DFT results

DFT (PBEsol) gives tetragonal Hf3RhCu2 (space group P4/mmm) a B_0 of 156 GPa.
HSE03 gives tetragonal ordered In0.2Al0.8Sb (space group I-4m2) a theoretical lowest direct bandgap of 1.510 eV.
mBEEF predicts that orthorhombic WTiMo2Te8 (space group Pmm2) (P = 1 GPa) has a N(E) within ~0.4 eV of E_F of 0.429 states/eV per atom.
revPBE0 predicts that rhombohedral Al4BP5 (space group R3m) has a theoretical energy band gap of 2.7 eV.
N12 predicts that tetragonal TiPtZn (space group P4/nmm) has a formation energy of -0.5 eV/atom.
r²SCAN+SOC predicts that trigonal TaZr3Ti2N6 (space group P-3m1) has a formation energy of -1.8 eV/atom.
GLLB-SC predicts that rhombohedral Mg2NBr (space group R-3m) has a theoretical energy band gap of 4.4 eV.
DFT (PBEsol) predicts that Sn2TaNbO7 (space group Cm) has a theoretical energy band gap of 1.5 eV.
optB88-vdW predicts that monoclinic BaHBrCl (space group Pm) (P = 4 GPa) has a mean atomic volume of 25 A^3/atom.
HISS gives tetragonal Cs2SeCl4Br2 (space group I4/mmm) a theoretical energy band gap of 3.3 eV.
PET-OMAD-S (machine-learned potential) predicts that triclinic BeAg2PbTe3Se (space group P1) has a min. optical phonon freq. at Γ (imag. as negative) of 28.26 1/cm.
hybrid DFT (HSE06) gives RhCuAl6 (space group Cmmm) a theoretical energy band gap of 0.0 eV.